DFT results

Compound & Functional & Remark & log10(k$_{rev}$/s⁻¹) at 300 °C, per site at unit coverages \\
\hline
reaction Rh(CH$_{2}$CHCH$_{2}$)$_{3}$* + O* → Rh(CH$_{2}$CHCH$_{2}$)$_{2}$* + CH$_{2}$CH(CH$_{2}$)O* on the Rh(100) surface & harmonic transition-state theory on RPBE//rev-vdW-DF2 & the barrier may be far too high, as the path may not begin at the reactant's lowest pose; the path may not begin at the reactant's pose; DFT didn't follow the whole path & 1.4 \\